{"compound": "BaPdGeSi2", "space_group": "I4mm", "system": "(100) surface, 8.8 Å film", "method": "optPBE-vdW", "remark": "doubtful: it includes the strain energy of another functional's geometry", "surface energy σ [J/m2]": 0.8}
{"compound": "tetragonal Zr2AgIn", "space_group": "P4/mmm", "system": "(110) slab, 8.8 Å film", "method": "HISS", "remark": "doubtful: it includes the strain energy of another functional's geometry", "surface energy σ [J/m2]": 1.6}
{"compound": "RuNbO4", "space_group": "I41md", "system": "(110) surface, 4.8 Å film", "method": "DFT (r2SCAN)", "surface energy σ [J/m2]": 1.3}
{"compound": "VNiSi", "space_group": "Pnma", "system": "(100) surface, 11.8 Å film", "method": "hybrid DFT (HSE06)", "remark": "doubtful: it includes the strain energy of another functional's geometry", "surface energy σ [J/m2]": 3.2}
{"compound": "tetragonal Pd3Te", "space_group": "I-4", "system": "(110) slab, 14.4 Å film", "method": "r²SCAN-L", "remark": "doubtful: it includes the strain energy of another functional's geometry", "surface energy σ [J/m2]": 0.5}
{"compound": "orthorhombic MgLa2Co2", "space_group": "Immm", "system": "(010) slab, 11.4 Å film", "method": "r²SCAN+rVV10", "surface energy σ [J/m2]": 1.1}
{"compound": "hexagonal W2MoCrN4", "space_group": "P-6m2", "system": "(11-20) slab, 4.2 Å film", "method": "hybrid DFT (HSE06)", "remark": "doubtful: it includes the strain energy of another functional's geometry", "surface energy σ [J/m2]": 2.4}
{"compound": "tetragonal Y2CoAg", "space_group": "P4/mmm", "system": "(110) slab, 4.7 Å film", "method": "LDA+SOC", "remark": "doubtful: it includes the strain energy of another functional's geometry", "surface energy σ [J/m2]": 1.1}
{"compound": "tetragonal CdHgS2", "space_group": "P-4m2", "system": "(100) slab, 10.4 Å film", "method": "hybrid DFT (HSE06)", "surface energy σ [J/m2]": 0.3}
{"compound": "ZrCoC", "space_group": "P-62m", "system": "(10-10) surface, 15.4 Å film", "method": "SevenNet-0 (machine-learned potential)", "surface energy σ [J/m2]": 1.7}
{"compound": "orthorhombic La5Ga2", "space_group": "Ibam", "system": "(010) slab, 15.0 Å film", "method": "DFT (r2SCAN)", "surface energy σ [J/m2]": 0.9}
{"compound": "SrAu2Sn2", "space_group": "P21/m", "system": "(100) surface, 9.5 Å film", "method": "r²SCAN+SOC", "remark": "doubtful: it includes the strain energy of another functional's geometry", "surface energy σ [J/m2]": 0.7}